We ran PBEsol on a (110)-oriented surface of Nb5VW4 (P4/mmm, #123) (slab thickness = 9.0 Å) and found that its workfunction is 4.7 eV.
When a (10-11)-oriented surface of Fe6Ge6Zr (P6/mmm, #191) (slab thickness = 11.3 Å) is calculated with PBEsol (remark: not the ground state), the workfunction is 4.6 eV.
When a (110)-oriented surface of Ni2Ti3 (P4/mmm, #123) (slab thickness = 4.2 Å) is calculated with PBEsol, the workfunction is 4.0 eV.
We ran PBEsol on a (100)-oriented surface of MgPt2Sc2 (P4/mbm, #127) (slab thickness = 14.9 Å) and found that its workfunction is 3.6 eV.
We ran HSE06 on a (100)-oriented surface of PdTa2 (P4/nmm, #129) (slab thickness = 8.2 Å) and found that its workfunction is 3.9 eV.
When a (010)-oriented surface of Co2Ni3Pt (Amm2, #38) (slab thickness = 3.9 Å) is calculated with PBEsol, the workfunction is 4.8 eV.
We ran PBEsol on a (0001) slab of CaY3 (t_film ≈ 11 Å, surface ∥ parent {0001}_hex, Mg replacing the outermost Ca) and found that its workfunction is 3.3 eV.
We ran r2SCAN+SOC on a (0001)-oriented surface of PPt6Y2 (R-3m, #166) (slab thickness = 11.3 Å) and found that its workfunction is 4.7 eV.
When the (10-10) surface of Sr2Zn6Ga3 (P-62m) (6.7 Å film) is calculated with r2SCAN, the workfunction is 3.4 eV.
When a (100) slab of Co4Ga3V (approx. thickness: 8 Å, orientation: {110} (parent cubic basis)) is calculated with LDA, the workfunction is 4.9 eV.
We ran r2SCAN+SOC on a (010)-oriented surface of CuLaPdSn2 (P21/m, #11) (slab thickness = 13.4 Å) and found that its workfunction is 4.1 eV.
We ran HISS+SOC on a (11-20)-oriented surface of BaRh2Zn (R-3m, #166) (slab thickness = 11.1 Å) and found that its workfunction is 3.0 eV.